Within r2SCAN meta-GGA, HfZr3Mn4Fe16 (P-43m) is found to have a volume of 13.7 Å3/atom.
Within HSE06+D3, Li₅SrMgBi₃ (R3m) is found to have a calculated min. direct gap of 1.19 eV, a calculated density of 5.98 g cm⁻³ and an E_hull (compound itself excluded from the hull) of 11 meV atom⁻¹.
Within r2SCAN+rVV10, SbNOF₆ (P1̄) is found to have an E_form of -1.92 eV atom⁻¹.
a (010)-oriented Cu₂CdTiSe₄ surface (Pmn2₁) was studied in r2SCAN meta-GGA, where its ionization potential equals 5.43 eV.